Computed values

OFR2 gives a neutral Ta-on-Nb antisite (site 2 of 3) in TaNb6 (I4/mmm) (35-atom cell) an average DOS within approximately ±0.4 eV of the Fermi level of 1.429 states/eV per atom.
DFT (r2SCAN) predicts that a neutral S interstitial in Sc8P3Te3S (R-3m) (30-atom cell) has an average DOS within approximately ±0.4 eV of the Fermi level of 0.466 states/eV per atom.
DFT (PBEsol) predicts that Al3 N2 Y9 (P-3m1) has an average DOS within approximately ±0.4 eV of the Fermi level of 0.651 states/eV per atom.
DFT (PBEsol) gives a neutral Co-on-Mn antisite in MnCo2Ga3 (P4/mmm) (24-atom cell) an average DOS within approximately ±0.4 eV of the Fermi level of 0.608 states/eV per atom, a spin polarisation near the Fermi level of -13.50 %, a total magnetization of the cell of 6.332 Bohr magnetons and a highest spin moment of any atom of 2.316 Bohr magnetons.